Calculations on an O-on-F substitution paired with an O-on-F substitution (O_F–O_F) in cubic CaF2 (charge +1, D2h symmetry, local vibrational mode: the 2nd highest of 2) with HSE06 at r²SCAN's lattice (remark: may lie within the host's longitudinal optical band) yield a harmonic wavenumber of 456 cm-1.
With HSE06, we obtain for a H interstitial paired with a Re-on-Mo substitution (H_i–Re_Mo) in 2H-MoS2 (P63/mmc) (2H polytype, at the measured lattice, charge 0, Cs symmetry, local vibrational mode: the 3rd highest of 3, a bend or wag of H across its bond to S) a harmonic wavenumber of 737 cm-1.
With PBEsol, we obtain for the band of the bend of OH bonded to Si (3 modes per cell) at the reacting site before the step O-H* + HfCl4 → O-HfCl3* + HCl on OH/NH-terminated β-Si3N4(0001) (6.0 OH nm⁻², 6.0 NH nm⁻²) (lateral cell size 1.5 nm²) (remark: such values missed their lab check in r2SCAN+rVV10) a harmonic wavenumber (intensity-weighted mean) of 1039 cm-1.
Calculations on the band of the rock of CH3 bonded to Si (the highest in wavenumber of 3 such; 3 modes per cell) at the reacting site after the step O-H* + SiMe3(NMe2) → O-SiMe3* + HNMe2 on α-quartz SiO2(10-10) with 7.6 vicinal silanols per nm² (lateral cell size 1.3 nm²) with r²SCAN+rVV10 (remark: such values missed their lab check in r2SCAN+rVV10; the product may have lower forms) yield a harmonic wavenumber (intensity-weighted mean) of 865 cm-1 and a harmonic wavenumber with D in place of H of 753 cm-1.
With PBEsol, we obtain for the band of the bend of OH bonded to Ga and In (one mode per cell) at the reacting site after the step O-H* + O-SiMe2(NMe2)* → (O)2SiMe2* + HNMe2 (earlier: SiMe2(NMe2)2 binds at O-H and loses NMe2 as HNMe2) on amorphous InGaZnO4 with 6.9 OH per nm² (1.2 nm² cell) (remark: such values missed their lab check in r2SCAN+rVV10; one small patch, and a learned potential made the glass; the product may have lower forms) a harmonic wavenumber of 958 cm-1.
Calculations on an As-site vacancy paired with a B-on-Ga substitution (V_As–B_Ga) in cubic GaAs (charge +1, Cs symmetry, local vibrational mode: the 2nd highest of 3) with HSE06 at r²SCAN's lattice yield a harmonic wavenumber (64-site cell, one k-point) of 617 cm-1.
With r²SCAN+rVV10, we obtain for the band of the rock of CH3 bonded to N (the highest in wavenumber of 3 such; one mode per cell) at the reacting site after the step SiMe3(NMe2) → SiMe3* + NMe2* on clean (111) surface of silver (lateral cell size 1.2 nm²) (remark: such values missed their lab check in r2SCAN+rVV10; the product may have lower forms) a harmonic wavenumber of 1206 cm-1 and a harmonic wavenumber with D in place of H of 1049 cm-1.
With rev-vdW-DF2, we obtain for the band of the Si-B stretch of BH2 bonded to Si (one mode per cell) at the reacting site after the step BH3(g) → BH2* + H* (at the two atoms of one dimer (bare Si and bare Si)) on clean Si0.5Ge0.5(001)-(2×1) surface (lateral cell size 2.5 nm²) (remark: the product may have lower forms) a harmonic wavenumber of 679 cm-1.